With PBEsol, we obtain for Zr2CrMnCo2 (Cmcm) (remark: doubtful; without LO-TO splitting) a highest optical phonon frequency at Γ of 301 cm-1.
Calculations on O3ScTi (Pm-3m) with r2SCAN (remark: without LO-TO splitting) yield a highest optical phonon frequency at Γ of 716 cm-1.
Calculations on Ag7Al (P-1) with EAM (force field) (remark: without LO-TO splitting) yield a highest optical phonon frequency at Γ of 225 cm-1.
With PBEsol, we obtain for C2SiZr (Pmm2) (remark: without LO-TO splitting) a highest optical phonon frequency at Γ of 1104 cm-1.
With MACE-MPA-0 (machine-learned potential), we obtain for Ta2Ni2GeSi (Pmc21) (remark: without LO-TO splitting) a highest optical phonon frequency at Γ of 401 cm-1.
Calculations on FeLuSi (P-62m) with PBEsol (remark: without LO-TO splitting) yield a highest optical phonon frequency at Γ of 358 cm-1.
Calculations on Cs4HgP2 (R-3m) with PBEsol (remark: without LO-TO splitting) yield a highest optical phonon frequency at Γ of 320 cm-1.
With PET-OMat-S (machine-learned potential), we obtain for Al3As4Ga2Sb (Imm2) (remark: without LO-TO splitting) a highest optical phonon frequency at Γ of 367 cm-1.